{"formula": "tetragonal Nb5Se2", "sg": "I4/mmm, No. 139", "xc": "optPBE-vdW", "E_form [eV per atom]": -0.44}